When the Ta_Zr–Ge_Zr complex in m-ZrO2 (charge 0, spin 1/2, about C1 symmetry, nucleus: Zr with 7 O at 2.05 to 2.28 Å, 3.65 Å from the atom with the most spin) is calculated with PBEsol on HSE06 geometries (remark: not checked against measurements; this charge is never the stable one), the ⁹¹Zr quadrupole coupling constant CQ is -19.8 MHz.